1. monoclinic Rb$_{2}$CuAl$_{3}$Te$_{6}$ [C2/c, monoclinic]: r2SCANh volume 34.3 Å³/atom